Relaxed structures from a DFT study of these cases:
- an O vacancy with added 2 H near the interface of Al2O3 on GaN(0001)
- an O vacancy near the interface of Al2O3 on GaN(0001)

They can include metastable forms and reference structures, such as a clean host or a free molecule. Learned potentials proposed many of the starting structures, and made any amorphous part.

A periodic cell (Al52Ga75H6N75O78, charge +2), relaxed in r2SCAN:
286
Lattice="11.4785 0 0 -0.4415 11.47 0 -0.3313 -0.3754 23.6772" pbc="T T T"
N 7.854 5.499 0.039
N 0.792 10.085 0.04
N 8.733 2.46 0.113
N 2.521 4.008 0.074
N 10.946 4.787 0.141
N 6.534 0.172 0.231
N 0.331 1.689 0.192
N 4.743 6.266 0.178
N 6.955 8.555 0.154
N 3.896 9.36 0.201
N 1.677 7.061 0.258
N 10.037 7.834 0.301
N 9.153 10.89 0.295
Ga 5.156 1.484 0.67
Ga 2.152 2.198 0.7
Ga 7.348 3.74 0.677
Ga 10.468 3.006 0.775
Ga 4.307 4.466 0.752
Ga 1.221 5.242 0.808
Ga 9.566 6.006 0.814
Ga 6.551 6.751 0.779
Ga 3.472 7.568 0.831
Ga 0.337 8.355 0.84
Ga 5.664 9.83 0.83
Ga 2.539 10.629 0.75
Ga 10.965 11.338 0.803
Ga 8.293 0.734 0.854
Ga 8.677 9.085 0.892
N 5.183 1.443 2.661
N 2.11 2.204 2.67
N 10.498 2.972 2.724
N 7.391 3.73 2.676
N 4.305 4.489 2.714
N 1.226 5.263 2.75
N 6.527 6.786 2.736
N 2.537 10.623 2.713
N 10.953 11.375 2.744
N 8.284 0.694 2.78
N 9.607 6.015 2.762
N 3.433 7.56 2.765
N 0.351 8.329 2.776
N 8.719 9.09 2.814
N 5.646 9.855 2.765
Ga 3.43 0.939 3.335
Ga 5.637 3.215 3.331
Ga 6.504 0.186 3.363
Ga 0.352 1.7 3.353
Ga 8.722 2.486 3.368
Ga 2.548 3.975 3.358
Ga 10.938 4.748 3.384
Ga 7.835 5.497 3.363
Ga 4.762 6.269 3.358
Ga 1.669 7.042 3.396
Ga 10.055 7.803 3.391
Ga 6.952 8.566 3.404
Ga 3.868 9.357 3.366
Ga 0.793 10.111 3.401
Ga 9.175 10.885 3.39
N 6.517 0.179 5.317
N 3.424 0.937 5.299
N 0.346 1.695 5.314
N 8.738 2.47 5.329
N 5.642 3.222 5.297
N 2.542 3.98 5.322
N 10.941 4.745 5.342
N 7.845 5.512 5.319
N 4.761 6.284 5.317
N 10.061 7.804 5.35
N 3.868 9.352 5.321
N 9.182 10.879 5.341
N 1.664 7.038 5.352
N 6.965 8.581 5.35
N 0.783 10.103 5.352
Ga 8.289 0.68 5.948
Ga 5.187 1.446 5.938
Ga 4.315 4.495 5.925
Ga 3.439 7.563 5.939
Ga 5.635 9.865 5.946
Ga 11.385 -0.08 5.97
Ga 2.103 2.198 5.963
Ga 10.506 2.96 5.972
Ga 7.404 3.733 5.95
Ga 1.223 5.25 5.974
Ga 9.607 6.015 5.955
Ga 6.531 6.791 5.951
Ga 0.344 8.317 5.977
Ga 8.74 9.092 5.961
Ga 2.551 10.629 5.952
N -0.082 -0.087 7.933
N 8.299 0.666 7.906
N 5.18 1.445 7.894
N 2.096 2.195 7.933
N 10.517 2.95 7.943
N 7.411 3.734 7.911
N 4.315 4.507 7.881
N 9.605 6.01 7.917
N 6.545 6.81 7.907
N 3.439 7.568 7.9
N 8.759 9.092 7.922
N 5.635 9.873 7.899
N 2.546 10.629 7.909
N 1.217 5.245 7.957
N 0.349 8.308 7.96
Ga 6.523 0.191 8.524
Ga 8.736 2.446 8.532
Ga 5.634 3.226 8.497
Ga 2.572 3.968 8.535
Ga 4.776 6.293 8.488
Ga 1.698 7.03 8.521
Ga 10.041 7.78 8.537
Ga 6.975 8.616 8.512
Ga 3.871 9.361 8.522
Ga 0.796 10.114 8.542
Ga 3.426 0.932 8.559
Ga 0.348 1.671 8.614
Ga 10.905 4.741 8.57
Ga 7.841 5.519 8.555
Ga 9.194 10.88 8.563
N 5.625 3.238 10.445
N 4.789 6.317 10.43
N 6.511 0.232 10.473
N 3.407 0.926 10.528
N 8.737 2.447 10.477
N 2.599 3.968 10.508
N 7.818 5.526 10.533
N 10.055 7.747 10.535
N 6.992 8.671 10.459
N 3.859 9.376 10.473
N 0.807 10.062 10.53
N 9.223 10.883 10.521
N 0.346 1.631 10.627
N 10.877 4.739 10.559
N 1.716 7.01 10.552
Ga 0.352 8.267 10.915
Ga 7.391 3.709 11.047
Ga 1.219 5.197 11.012
Ga 5.176 1.484 11.09
Ga 10.468 2.919 11.13
Ga 4.373 4.55 11.054
Ga 6.528 6.872 11.065
Ga 3.505 7.595 11.075
Ga 8.772 9.122 11.095
Ga 5.633 9.933 11.067
Ga 8.286 0.666 11.173
Ga 2.121 2.203 11.193
Ga 2.547 10.613 11.177
Ga 9.541 5.999 11.274
Ga -0.521 11.278 11.287
H 8.315 0.593 12.709
O 1.105 4.944 12.846
O 6.617 7.424 12.837
O 7.286 3.317 12.867
O 4.773 4.701 12.922
O 3.906 7.548 12.894
O 9.113 8.97 12.936
O 5.286 10.093 12.898
O 4.93 1.643 12.979
O 1.856 2.39 13.055
O 10.377 2.955 13.081
O 9.081 6.154 13.14
O -0.268 10.678 13.099
O 2.535 10.841 13.061
H 0.434 7.602 13.246
Al 5.606 3.209 13.747
Al 8.172 7.679 13.688
Al 4.618 -0.119 13.758
Al 0.488 3.509 13.778
Al 5.352 8.453 13.755
Al 8.704 2.887 13.882
Al 4.113 6.072 13.88
Al 0.912 6.227 14.019
Al 10.425 9.361 14.193
Al 1.122 11.118 14.287
Al 2.781 2.388 14.589
H 3.249 9.037 14.633
O 2.528 6.119 14.749
O 8.645 1.337 14.778
O -0.284 5.172 14.855
Al 9.359 5.735 14.922
O 6.923 8.711 14.861
O 4.135 3.489 14.985
O 5.098 6.925 15.037
O 4.072 9.44 14.956
O 5.601 0.373 15.129
O 3.124 0.719 15.144
O 9.643 7.688 15.084
O 0.435 0.737 15.234
O 6.645 2.958 15.234
O 8.936 4.034 15.153
O 0.668 9.537 15.166
O 9.374 10.328 15.287
Al 10.14 0.574 15.423
O 1.331 3.115 15.357
O 7.534 5.985 15.625
Al 7.047 1.187 15.669
Al 7.897 9.697 16.005
Al 6.498 7.35 16.122
Al 7.447 4.247 16.268
Al 4.527 0.846 16.544
Al 2.484 6.491 16.485
Al 0.626 2.015 16.694
Al 4.341 3.93 16.721
Al -0.13 5.135 16.668
O 0.761 6.641 16.725
O 7.263 11.149 16.665
O 10.321 1.561 16.847
O 2.622 8.222 16.766
Al 4.068 9.195 16.765
O 9.742 5.861 16.925
Al 0.929 8.952 16.852
Al 9.575 7.633 17.04
O 7.93 8.283 17.073
O 6.145 1.496 17.267
O 3.781 2.351 17.286
O 5.91 4.538 17.341
O 5.331 8.081 17.349
O 3.206 5.184 17.389
O 10.715 8.927 17.415
O 0.104 3.638 17.525
O 3.995 10.781 17.499
O 8.502 3.866 17.752
O 1.515 1.384 18.121
Al 9.516 2.496 18.076
Al 7.124 0.43 18.171
O 1.523 9.804 18.414
Al 9.039 5.391 18.704
O 8.49 1.235 18.818
Al 3.298 2.319 19
O 9.664 7.232 18.98
Al 5.073 7.684 19.081
Al 10.265 9.341 19.112
Al 1.542 -0.05 19.178
Al 5.881 4.644 19.192
O 8.675 10.149 19.346
O 5.902 10.819 19.306
O -0.631 11.045 19.289
Al 0.315 3.515 19.403
O 2.142 3.68 19.374
O 10.693 4.995 19.414
Al 2.92 5.325 19.386
O 4.634 6.016 19.381
O 1.644 6.644 19.394
O 3.732 8.822 19.376
Al 4.1 10.66 19.422
O 10.577 2.234 19.495
O 3.388 0.589 19.601
Al 1.924 8.446 19.641
Al 9.879 0.532 19.704
O 4.809 3.272 19.656
O 7.518 5.219 19.698
Al -0.229 6.684 19.832
O 6.5 8.11 19.935
Al 7.12 9.701 19.887
O 0.093 8.505 20.064
O 1.579 -0.306 21.12
O 6.729 2.087 21.331
O 0.524 3.667 21.309
O 3.034 5.161 21.297
O 3.96 10.606 21.337
O 9.336 0.641 21.427
O 3.391 2.288 21.531
O 5.79 4.779 21.523
O 2.03 8.628 21.457
Al 5.238 2.941 21.562
O 8.955 3.865 21.577
O 10.761 6.324 21.558
O 7.248 9.762 21.649
Al 3.145 0.455 21.687
Al 7.59 5.136 21.66
O 8.01 6.925 21.725
O 4.819 7.644 21.726
O 10.023 9.267 21.74
Al 0.469 9.585 21.777
Al 8.339 2.139 21.907
Al 2.228 3.657 21.863
Al 6.625 8.075 21.9
Al 10.592 4.528 21.95
Al 4.469 5.9 22.002
Al 3.645 8.991 22.035
Al 9.612 7.534 22.158
Al 8.768 10.486 22.159
H -0.028 1.29 22.848
H 6.243 -0.235 22.888
H 1.347 6.712 22.915
N 3.084 0.512 23.649
N 5.254 2.866 23.642

A periodic cell (Al52Ga75H6N75O78, charge +3, net moment 1 μB), relaxed in r2SCAN:
286
Lattice="11.4785 0 0 -0.4415 11.47 0 -0.3313 -0.3754 23.6772" pbc="T T T"
N 7.861 5.505 0.038
N 0.797 10.092 0.047
N 8.737 2.465 0.108
N 2.525 4.011 0.064
N 6.539 0.177 0.232
N 0.334 1.694 0.193
N 10.95 4.792 0.154
N 4.751 6.271 0.179
N 6.964 8.562 0.156
N 3.906 9.365 0.214
N 1.683 7.064 0.259
N 10.046 7.84 0.302
N 9.162 10.898 0.297
Ga 5.161 1.489 0.669
Ga 2.154 2.204 0.699
Ga 7.354 3.745 0.676
Ga 4.31 4.469 0.748
Ga 10.47 3.007 0.779
Ga 1.23 5.245 0.81
Ga 9.569 6.014 0.819
Ga 6.558 6.758 0.781
Ga 3.477 7.571 0.834
Ga 0.344 8.36 0.845
Ga 5.674 9.836 0.838
Ga 2.545 10.634 0.756
Ga 10.971 11.345 0.809
Ga 8.297 0.739 0.852
Ga 8.685 9.093 0.894
N 5.181 1.446 2.658
N 2.107 2.207 2.668
N 10.495 2.974 2.725
N 7.39 3.732 2.673
N 4.303 4.489 2.709
N 6.526 6.788 2.736
N 2.536 10.626 2.715
N 10.952 11.377 2.748
N 8.282 0.697 2.778
N 1.225 5.264 2.75
N 9.605 6.019 2.765
N 3.431 7.561 2.766
N 0.35 8.331 2.779
N 8.718 9.092 2.815
N 5.646 9.857 2.769
Ga 3.428 0.943 3.331
Ga 5.635 3.217 3.326
Ga 6.502 0.19 3.359
Ga 0.35 1.703 3.351
Ga 8.719 2.488 3.365
Ga 2.546 3.976 3.355
Ga 10.936 4.749 3.38
Ga 7.832 5.498 3.36
Ga 4.759 6.269 3.353
Ga 1.668 7.043 3.395
Ga 10.053 7.806 3.391
Ga 6.951 8.568 3.403
Ga 3.866 9.358 3.362
Ga 0.791 10.113 3.4
Ga 9.172 10.888 3.388
N 6.507 0.18 5.313
N 3.416 0.937 5.297
N 0.338 1.695 5.313
N 8.729 2.47 5.327
N 5.634 3.222 5.294
N 2.533 3.978 5.32
N 10.932 4.744 5.341
N 7.836 5.51 5.317
N 4.75 6.281 5.313
N 3.858 9.35 5.317
N 9.17 10.878 5.34
N 1.654 7.036 5.353
N 10.051 7.804 5.352
N 6.954 8.579 5.35
N 0.774 10.102 5.353
Ga 8.277 0.681 5.94
Ga 5.178 1.446 5.931
Ga 7.394 3.732 5.944
Ga 4.306 4.493 5.919
Ga 9.597 6.013 5.947
Ga 6.518 6.786 5.942
Ga 3.43 7.561 5.93
Ga 5.623 9.866 5.936
Ga 2.544 10.629 5.943
Ga 11.373 -0.08 5.959
Ga 2.094 2.196 5.957
Ga 10.496 2.958 5.965
Ga 1.214 5.247 5.966
Ga 0.335 8.316 5.97
Ga 8.727 9.092 5.953
N -0.102 -0.089 7.925
N 8.282 0.664 7.901
N 5.168 1.442 7.89
N 2.08 2.189 7.932
N 10.502 2.945 7.941
N 7.397 3.729 7.908
N 4.298 4.5 7.878
N 9.588 6.004 7.913
N 6.522 6.799 7.902
N 3.422 7.564 7.895
N 8.734 9.088 7.921
N 5.613 9.873 7.892
N 2.534 10.626 7.902
N 1.201 5.241 7.956
N 0.333 8.306 7.964
Ga 6.507 0.187 8.516
Ga 3.415 0.929 8.546
Ga 8.72 2.442 8.524
Ga 5.62 3.222 8.488
Ga 2.556 3.962 8.526
Ga 7.823 5.513 8.543
Ga 4.752 6.286 8.481
Ga 1.685 7.023 8.505
Ga 10.019 7.776 8.514
Ga 6.941 8.605 8.488
Ga 3.853 9.355 8.514
Ga 0.783 10.119 8.515
Ga 9.173 10.879 8.544
Ga 0.331 1.667 8.601
Ga 10.889 4.736 8.56
N 5.608 3.233 10.44
N 4.746 6.306 10.427
N 6.934 8.649 10.437
N 6.494 0.224 10.471
N 3.395 0.92 10.519
N 8.72 2.438 10.473
N 2.574 3.959 10.505
N 7.795 5.522 10.527
N 10.026 7.748 10.527
N 3.833 9.362 10.47
N 0.791 10.07 10.512
N 9.195 10.869 10.512
N 0.324 1.614 10.631
N 10.857 4.731 10.554
N 1.689 7.006 10.558
Ga 0.328 8.275 10.848
Ga 7.375 3.702 11.036
Ga 4.35 4.537 11.046
Ga 1.197 5.189 11
Ga 6.486 6.853 11.041
Ga 8.704 9.103 11.023
Ga 5.161 1.48 11.079
Ga 10.449 2.91 11.122
Ga 3.477 7.588 11.088
Ga 5.601 9.928 11.058
Ga 8.265 0.662 11.17
Ga 2.104 2.191 11.172
Ga 2.533 10.61 11.155
Ga -0.547 11.255 11.249
Ga 9.522 5.993 11.253
H 8.312 0.586 12.708
O 1.088 4.934 12.843
O 6.509 7.359 12.834
O 7.282 3.313 12.858
O 4.765 4.688 12.917
O 3.844 7.543 12.927
O 8.874 8.954 12.878
O 5.251 10.09 12.892
O 4.913 1.646 12.973
O 1.85 2.359 13.042
O 2.512 10.832 13.049
O 10.375 2.946 13.081
O 9.077 6.154 13.129
O -0.286 10.535 13.128
Al 5.609 3.208 13.739
Al 8.05 7.59 13.677
Al 4.607 -0.1 13.753
Al 0.489 3.479 13.765
Al 5.308 8.458 13.756
Al 8.699 2.897 13.88
Al 4.128 6.053 13.885
Al 0.959 6.194 14.04
Al 10.125 9.37 14.046
Al 1.139 11.175 14.259
Al 2.802 2.392 14.568
H 1.214 8.793 14.617
H 3.282 9.034 14.682
O 8.641 1.351 14.785
O 2.556 6.035 14.786
O -0.249 5.193 14.899
Al 9.405 5.752 14.905
O 6.881 8.7 14.851
O 4.151 3.477 14.991
O 9.672 7.755 15.018
O 4.101 9.448 14.985
O 5.594 0.396 15.127
O 3.119 0.714 15.114
O 8.95 4.06 15.133
O 5.07 6.907 15.077
O 0.423 0.667 15.24
O 6.66 2.981 15.227
O 0.954 9.511 15.234
O 1.33 3.07 15.329
O 9.319 10.349 15.268
Al 10.127 0.59 15.441
O 7.557 6.033 15.546
Al 7.041 1.21 15.672
Al 7.84 9.709 15.994
Al 6.488 7.346 16.127
Al 7.468 4.28 16.241
Al 2.555 6.46 16.505
Al 4.532 0.849 16.556
Al 0.648 2.033 16.705
Al 4.374 3.913 16.731
Al -0.108 5.195 16.716
O 7.244 11.163 16.666
O 10.338 1.62 16.826
O 0.808 6.723 16.762
O 2.716 8.175 16.808
Al 4.116 9.204 16.797
O 9.755 5.923 16.885
Al 9.593 7.69 17.016
O 7.943 8.294 17.041
Al 1.001 8.793 16.993
O 6.15 1.521 17.268
O 3.785 2.344 17.291
O 5.941 4.571 17.323
O 3.225 5.146 17.416
O 5.379 8.098 17.376
O 10.754 8.965 17.389
O 0.186 3.678 17.515
O 4.013 10.79 17.512
O 8.533 3.914 17.727
O 1.525 1.361 18.106
Al 9.51 2.521 18.072
Al 7.123 0.451 18.179
O 1.563 9.765 18.449
Al 9.048 5.436 18.696
O 8.506 1.249 18.8
Al 3.325 2.323 19.02
O 9.688 7.279 18.959
Al 5.102 7.694 19.107
Al 10.278 9.341 19.117
Al 1.564 -0.06 19.178
Al 5.904 4.664 19.193
O 10.72 5.037 19.348
O 8.688 10.163 19.326
O 5.917 10.837 19.318
O -0.612 11.046 19.283
Al 0.332 3.541 19.398
O 2.159 3.671 19.399
Al 2.949 5.314 19.403
O 4.655 6.027 19.378
O 1.673 6.644 19.408
O 3.764 8.829 19.403
Al 4.119 10.667 19.448
O 10.593 2.258 19.469
O 3.399 0.588 19.6
O 4.827 3.29 19.64
Al 9.901 0.544 19.692
O 7.539 5.243 19.69
Al 1.965 8.436 19.699
Al -0.21 6.699 19.84
O 6.534 8.125 19.943
Al 7.141 9.721 19.895
O 0.116 8.506 20.072
O 1.594 -0.308 21.12
O 6.742 2.097 21.315
O 0.523 3.698 21.298
O 3.058 5.164 21.3
O 9.355 0.653 21.414
O 3.972 10.615 21.352
O 3.406 2.293 21.518
O 5.809 4.788 21.512
O 10.756 6.32 21.547
O 2.047 8.629 21.493
Al 5.254 2.949 21.568
O 8.968 3.875 21.57
Al 3.153 0.461 21.699
Al 7.605 5.148 21.669
O 8.024 6.934 21.727
O 4.837 7.652 21.725
O 10.036 9.276 21.734
O 7.268 9.778 21.654
Al 0.48 9.595 21.793
Al 8.349 2.147 21.904
Al 2.234 3.662 21.852
Al 6.644 8.089 21.907
Al 10.596 4.533 21.975
Al 4.489 5.907 22.009
Al 3.667 8.999 22.055
Al 9.623 7.543 22.162
Al 8.788 10.502 22.162
H -0.028 1.293 22.849
H 6.248 -0.233 22.888
H 1.356 6.717 22.916
N 5.261 2.871 23.635
N 3.088 0.518 23.651

A periodic cell (Al52Ga75H6N75O78, charge +3, net moment 1 μB), relaxed in r2SCAN:
286
Lattice="11.4785 0 0 -0.4415 11.47 0 -0.3313 -0.3754 23.6772" pbc="T T T"
N 7.857 5.505 0.044
N 0.792 10.09 0.039
N 8.735 2.465 0.11
N 2.522 4.016 0.059
N 10.944 4.794 0.143
N 6.533 0.178 0.227
N 0.33 1.696 0.189
N 4.744 6.272 0.169
N 6.958 8.561 0.154
N 3.895 9.365 0.194
N 1.677 7.067 0.256
N 10.039 7.839 0.3
N 9.154 10.896 0.292
Ga 5.153 1.491 0.664
Ga 2.153 2.208 0.685
Ga 7.349 3.746 0.672
Ga 4.304 4.475 0.74
Ga 2.538 10.635 0.741
Ga 8.292 0.74 0.844
Ga 10.468 3.013 0.77
Ga 1.224 5.248 0.798
Ga 9.566 6.015 0.812
Ga 6.548 6.758 0.77
Ga 3.473 7.575 0.821
Ga 0.337 8.363 0.835
Ga 5.661 9.835 0.819
Ga 10.966 11.345 0.795
Ga 8.678 9.092 0.887
N 5.179 1.451 2.658
N 2.106 2.213 2.662
N 10.495 2.981 2.722
N 7.39 3.739 2.675
N 4.301 4.497 2.707
N 1.224 5.271 2.744
N 6.524 6.794 2.733
N 2.534 10.629 2.709
N 10.951 11.383 2.742
N 8.28 0.703 2.773
N 9.606 6.025 2.763
N 3.431 7.566 2.76
N 0.349 8.335 2.775
N 8.717 9.097 2.812
N 5.643 9.863 2.757
Ga 3.427 0.946 3.33
Ga 5.636 3.221 3.328
Ga 6.503 0.192 3.36
Ga 0.352 1.708 3.351
Ga 8.722 2.492 3.369
Ga 2.546 3.981 3.356
Ga 10.939 4.755 3.383
Ga 7.835 5.505 3.363
Ga 4.76 6.274 3.358
Ga 1.668 7.048 3.397
Ga 10.055 7.81 3.396
Ga 6.95 8.574 3.402
Ga 3.868 9.361 3.364
Ga 0.791 10.116 3.4
Ga 9.173 10.893 3.387
N 6.507 0.19 5.309
N 3.415 0.951 5.291
N 0.339 1.71 5.31
N 8.73 2.481 5.327
N 5.633 3.235 5.291
N 2.533 3.992 5.317
N 10.935 4.758 5.339
N 7.839 5.525 5.316
N 4.754 6.294 5.314
N 6.954 8.594 5.345
N 3.863 9.361 5.316
N 9.168 10.892 5.334
N 1.656 7.049 5.354
N 10.054 7.815 5.355
N 0.774 10.112 5.35
Ga 5.176 1.459 5.938
Ga 4.303 4.508 5.933
Ga 3.43 7.575 5.945
Ga 2.545 10.643 5.947
Ga 11.37 -0.064 5.962
Ga 8.272 0.694 5.956
Ga 2.094 2.215 5.97
Ga 10.496 2.978 5.978
Ga 7.392 3.748 5.953
Ga 1.215 5.262 5.983
Ga 9.599 6.024 5.964
Ga 6.521 6.805 5.957
Ga 0.336 8.328 5.989
Ga 8.726 9.108 5.961
Ga 5.625 9.882 5.957
N -0.104 -0.068 7.913
N 8.277 0.679 7.908
N 5.168 1.459 7.883
N 2.086 2.215 7.935
N 10.503 2.974 7.941
N 7.397 3.749 7.903
N 4.299 4.52 7.881
N 9.596 6.014 7.923
N 6.536 6.824 7.905
N 3.429 7.58 7.9
N 8.74 9.108 7.914
N 5.622 9.893 7.905
N 2.542 10.645 7.892
N 1.207 5.258 7.961
N 0.34 8.321 7.982
Ga 8.721 2.46 8.532
Ga 5.622 3.235 8.502
Ga 4.769 6.303 8.499
Ga 1.7 7.029 8.535
Ga 10.009 7.79 8.526
Ga 6.959 8.629 8.523
Ga 3.86 9.374 8.531
Ga 0.791 10.155 8.517
Ga 6.5 0.214 8.557
Ga 3.422 0.945 8.561
Ga 0.33 1.687 8.606
Ga 2.561 3.987 8.563
Ga 10.905 4.756 8.601
Ga 7.828 5.528 8.567
Ga 9.176 10.896 8.565
N 5.61 3.247 10.429
N 4.776 6.329 10.427
N 6.468 0.268 10.508
N 3.387 0.933 10.511
N 8.718 2.459 10.465
N 2.581 3.998 10.538
N 7.805 5.536 10.538
N 10.028 7.762 10.526
N 6.975 8.685 10.462
N 3.844 9.386 10.471
N 0.797 10.112 10.494
N 9.2 10.898 10.514
N 0.32 1.645 10.595
N 10.885 4.754 10.595
N 1.697 7.032 10.591
Ga 0.331 8.318 10.749
Ga 7.367 3.714 11.047
Ga 10.446 2.921 11.127
Ga 4.378 4.558 11.068
Ga 1.215 5.222 11.116
Ga 6.51 6.885 11.088
Ga 3.506 7.611 11.105
Ga 8.749 9.141 11.1
Ga 5.615 9.948 11.08
Ga 8.258 0.687 11.18
Ga 5.114 1.525 11.171
Ga 2.1 2.206 11.159
Ga 2.543 10.63 11.179
Ga -0.102 -0.168 11.273
Ga 9.529 6.006 11.281
H 8.331 0.595 12.712
O 7.275 3.275 12.852
O 4.884 4.754 12.898
O 6.614 7.424 12.851
O 3.936 7.541 12.897
O 9.111 8.986 12.939
O 5.306 10.065 12.894
O 4.67 1.924 12.964
O 1.787 2.316 13
O 1.123 4.968 12.964
O 10.348 2.895 13.063
O 9.087 6.169 13.143
O -0.287 10.687 13.081
O 2.512 10.788 13.055
H 0.929 7.487 13.39
Al 8.165 7.692 13.692
Al 5.599 3.256 13.758
Al 0.468 3.401 13.774
Al 5.326 8.474 13.832
Al 8.678 2.866 13.878
Al 4.262 6.091 13.859
H 1.026 7.942 14.011
Al 4.102 10.956 13.973
Al 10.369 9.437 14.205
Al 1.117 11.152 14.262
Al 2.928 2.328 14.403
Al 1.097 5.876 14.477
O 8.614 1.328 14.786
O 2.793 5.976 14.807
O -0.368 4.922 14.851
Al 9.361 5.702 14.903
O 7 8.696 14.862
O 5.523 0.507 15.039
O 4.159 3.5 14.992
O 4.24 9.461 14.995
O 3.061 0.657 15.146
O 8.881 4.024 15.139
O 5.185 6.934 15.06
O 9.717 7.692 15.068
O 0.65 9.566 15.142
O 0.404 0.746 15.207
O 6.641 2.982 15.237
O 1.435 3.071 15.297
O 9.371 10.359 15.346
Al 10.12 0.615 15.434
Al 6.995 1.206 15.644
O 7.594 6.006 15.688
Al 7.883 9.719 16.019
Al 6.544 7.371 16.151
Al 7.44 4.251 16.277
O 0.903 6.381 16.291
Al 4.488 0.852 16.529
Al 2.65 6.492 16.498
O 7.179 11.146 16.635
Al 0.695 2.006 16.656
Al 4.343 3.911 16.717
Al -0.147 5.011 16.654
Al 4.086 9.194 16.69
O 10.343 1.614 16.833
O 2.587 8.223 16.812
O 9.829 5.876 16.938
Al 1.001 9.152 16.855
Al 9.617 7.642 16.987
O 7.982 8.312 17.09
O 6.111 1.506 17.252
O 3.764 2.348 17.296
O 5.914 4.536 17.348
O 5.33 8.069 17.363
O 10.829 8.85 17.426
O 0.203 3.6 17.549
O 3.246 5.172 17.464
O 3.979 10.775 17.487
O 8.533 3.886 17.75
Al 7.082 0.431 18.149
O 1.515 1.368 18.123
Al 9.497 2.48 18.079
O 1.559 9.866 18.445
Al 9.054 5.404 18.71
O 8.478 1.205 18.785
Al 3.319 2.323 19.011
O 9.677 7.244 18.994
Al 5.075 7.692 19.089
Al 10.264 9.303 19.109
Al 1.53 -0.024 19.213
Al 5.884 4.655 19.186
O 1.625 6.645 19.314
O 8.677 10.133 19.337
O 5.888 10.819 19.301
O -0.636 11.021 19.278
Al 0.32 3.485 19.412
O 2.153 3.662 19.436
O 10.709 4.986 19.409
Al 2.925 5.321 19.383
O 4.644 6.027 19.426
O 3.73 8.815 19.407
Al 4.082 10.656 19.398
O 10.557 2.22 19.495
O 3.392 0.605 19.627
Al 1.928 8.448 19.629
Al 9.868 0.506 19.686
O 4.821 3.279 19.664
O 7.525 5.222 19.7
Al -0.224 6.68 19.834
O 6.506 8.115 19.94
Al 7.114 9.711 19.881
O 0.108 8.507 20.071
O 1.572 -0.293 21.133
O 6.731 2.083 21.338
O 0.51 3.644 21.32
O 3.014 5.193 21.298
O 3.96 10.61 21.339
O 9.333 0.636 21.416
O 5.794 4.778 21.537
O 2.03 8.619 21.456
O 3.412 2.298 21.552
Al 5.244 2.944 21.555
O 8.953 3.868 21.58
Al 7.59 5.139 21.65
O 10.767 6.32 21.56
O 7.249 9.769 21.647
Al 3.157 0.463 21.676
O 8.013 6.925 21.73
O 4.829 7.654 21.738
O 10.026 9.264 21.741
Al 2.229 3.662 21.83
Al 0.472 9.584 21.767
Al 8.345 2.138 21.897
Al 10.59 4.525 21.947
Al 6.63 8.081 21.89
Al 4.471 5.91 21.98
Al 3.647 8.994 22.017
Al 9.615 7.533 22.152
Al 8.771 10.486 22.151
H -0.03 1.298 22.845
H 6.238 -0.226 22.882
H 1.349 6.72 22.912
N 3.085 0.518 23.65
N 5.259 2.871 23.649
